Within r2SCAN, ZnIr$_2$Sr$_2$ in No. 71 is found to have a reflectance (450 nm) of 43 %, a reflectance (550 nm) of 48 %, a reflectance (633 nm) of 51 % and a reflectance (650 nm) of 51 %.
Within r2SCAN+rVV10, Sn$_2$CuMgAs$_4$ in No. 82 is found to have a reflectance (450 nm) of 33 %, a reflectance (550 nm) of 33 %, a reflectance (633 nm) of 35 % and a reflectance (650 nm) of 35 %.